Calculated properties

Crystal, Symmetry, Case, Method, Work function [eV]
PdMo2V3 (1 0 1) surface, "P4/mmm, #123", thickness t = 8.7 Å, SOGGA, 3.6